Computed values

We ran r2SCAN+rVV10 on rescaled rev-vdW-DF2 geometries on B-substituted Ir(111) (one host atom replaced in the top layer) (B relaxes off the site) (remark: the same calculation in rev-vdW-DF2 missed its lab check on pure metals) and found that its formation energy of substitutional B at the Ir site relative to BH3(g) − 3/2 H2(g) and Ir(s) is 0.03 eV and its impurity segregation energy, E(this site) − E(same site type 4.4 Å deep) is -0.68 eV.

We ran RPBE on rescaled rev-vdW-DF2 geometries on one hydrogen atom incorporated on the scandium sublattice of Al3Sc at 0.2 Å below the Al/Sc-terminated (111) face (H sits at the side of the vacancy, whose formation is included) (remark: the same calculation in rev-vdW-DF2 missed its lab check on pure metals) and found that its substitution energy (H taken from gaseous ½ H2, Sc returned to solid Sc) is 2.26 eV and its impurity segregation energy, E(this site) − E(same site type 4.9 Å deep) is -0.62 eV.